DFT results

ωB97M-V//r2SCAN+rVV10 run on amorphous Al2O3 with 7.2×10¹⁴ OH/cm², butyl(dimethylamino)dimethylsilane adsorbed, 2.22 nm² surface unit cell (remark: not checked against measurements; one patch of a glass that a learned potential made; the slab has a lower form) finished: adsorption energy for molecular (undissociated) adsorption, negative if favorable = -1.57 eV
r2SCAN+rVV10 run on clean Ru(0001), RuO4 adsorbed on a full inhibitor layer of (dimethylamino)trimethylsilane (bound by SiMe3(NMe2) → SiC5H14N* + ½ H2; 1.9 per nm²), 1.57 nm² surface unit cell (remark: not checked against measurements; the inhibitors move aside, over an unknown barrier) finished: adsorption energy for molecular (undissociated) adsorption, negative if favorable = -2.79 eV
optB88-vdW//r2SCAN+rVV10 run on amorphous Si3N4 with 4.3 NH2 and 4.3 NH per 100 Å² of surface, Hf(NO3)4 adsorbed on a full inhibitor layer of acetic acid (bound by AcOH + NH2* → C2H3O2* + NH3; 4.3 per nm²), less one molecule per cell,, 1.16 nm² surface unit cell (remark: not checked against measurements; one patch of a glass that a learned potential made; the slab has a lower form) finished: adsorption energy for molecular (undissociated) adsorption, negative if favorable = -1.51 eV
optB88-vdW//r2SCAN+rVV10 run on pristine TiN(100), bis(dimethylamino)dimethylsilane adsorbed, 1.16 nm² surface unit cell (remark: not checked against measurements) finished: adsorption energy for molecular (undissociated) adsorption, negative if favorable = -1.40 eV
optB88-vdW//r2SCAN+rVV10 run on amorphous SiO2 with 4.1 OH per nm², benzoic acid adsorbed, 1.45 nm² cell (remark: not checked against measurements; one patch of a glass that a learned potential made; the slab has a lower form) finished: adsorption energy for molecular (undissociated) adsorption, negative if favorable = -1.63 eV
ωB97M-V//r2SCAN+rVV10 run on amorphous HfO2 with 6.7×10¹⁴ OH/cm², tetrakis(ethylmethylamido)hafnium adsorbed on a full inhibitor layer of butylphosphonic acid (bound by BuPO3H2 + OH* → PC4H10O3* + H2O; 3.3 per nm²), less one molecule per cell,, 1.19 nm² surface unit cell (remark: not checked against measurements; one patch of a glass that a learned potential made) finished: adsorption energy for molecular (undissociated) adsorption, negative if favorable = -1.43 eV
HSE06-D3(BJ)//r2SCAN+rVV10 run on amorphous Ta2O5 with 4.7×10¹⁴ OH/cm², H2O adsorbed on a full inhibitor layer of butylphosphonic acid (bound by BuPO3H2 + OH* → PC4H10O3* + H2O; 4.7 per nm²), 1.27 nm² surface unit cell (remark: r2SCAN+rVV10 missed its lab check on layers' densities and losses; one patch of a glass that a learned potential made; the reference surface relaxed to a lower form; the slab has a lower form) finished: adsorption energy for molecular (undissociated) adsorption, negative if favorable = -0.55 eV
optB88-vdW//r2SCAN+rVV10 run on clean W(110), tetraisopropoxohafnium adsorbed on a full inhibitor layer of aniline (bound by aniline → C6H6N* + ½ H2; 2.0 per nm²), less one molecule per cell,, 1.48 nm² surface unit cell (remark: not checked against measurements) finished: adsorption energy for molecular (undissociated) adsorption, negative if favorable = -3.04 eV
optB88-vdW//r2SCAN+rVV10 run on amorphous TiO2 with 4.1 OH per nm², tetrakis(dimethylamido)hafnium adsorbed on a full inhibitor layer of butanethiol (bound by BuSH + OH* → C4H9S* + H2O; 2.7 per nm²), 1.46 nm² cell (remark: not checked against measurements; one patch of a glass that a learned potential made) finished: adsorption energy for molecular (undissociated) adsorption, negative if favorable = -2.02 eV
optB88-vdW//r2SCAN+rVV10 run on bare Mo(110), dicarbonyl(methylcyclopentadienyl)(nitrosyl)molybdenum adsorbed on a full inhibitor layer of (dimethylamino)trimethylsilane (bound by SiMe3(NMe2) → SiC5H14N* + ½ H2; 2.0 per nm²), 1.54 nm² cell (remark: not checked against measurements; it binds more strongly between the inhibitors) finished: adsorption energy for molecular (undissociated) adsorption, negative if favorable = -0.66 eV
optB88-vdW//r2SCAN+rVV10 run on clean Cu(111), H2 adsorbed on a full inhibitor layer of HCOOH (bound by HCOOH → CHO2* + ½ H2; 6.7 per nm²), 1.48 nm² surface unit cell (remark: r2SCAN+rVV10 missed its lab check on layers' densities and losses) finished: adsorption energy for molecular (undissociated) adsorption, negative if favorable = -0.13 eV
optB88-vdW//r2SCAN+rVV10 run on hydroxylated m-ZrO2(-111) with 4.5 bridging OH/nm², tetrakis(tert-butoxo)hafnium adsorbed, 1.33 nm² surface unit cell (remark: not checked against measurements; includes a rearrangement of the surface) finished: adsorption energy for molecular (undissociated) adsorption, negative if favorable = -2.65 eV
rev-vdW-DF2//r2SCAN+rVV10 run on clean Pt(111), tricarbonyl(2,3-dimethylbutadiene)ruthenium adsorbed, 1.07 nm² surface unit cell (remark: this method missed its lab check on desorption; its electronic state is in doubt; the adsorbed molecule has a nearly broken bond) finished: adsorption energy for molecular (undissociated) adsorption, negative if favorable = -2.44 eV
rev-vdW-DF2//r2SCAN+rVV10 run on amorphous WO3 slab with a surface OH density of 4.1 per nm², modeling the native oxide on tungsten, bis(ethylcyclopentadienyl)ruthenium adsorbed on a full inhibitor layer of trimethoxy(propyl)silane (bound by Si(nPr)(OMe)3 + H* → SiC5H13O2* + CH4O; 2.0 per nm²), less one molecule per cell,, 1.46 nm² surface unit cell (remark: not checked against measurements; one patch of a glass that a learned potential made) finished: adsorption energy for molecular (undissociated) adsorption, negative if favorable = -1.00 eV